ZnO [P3m1], neutral O vacancy (site 1 of 6), 36-atom cell | r2SCAN | mean outward relaxation of the nearest neighbours around the defect: -0.208 Å | largest atomic shift in the host crystal: 0.288 Å
LiMgN [F-43m] | r2SCAN | atomic volume: 10.2 Å3/atom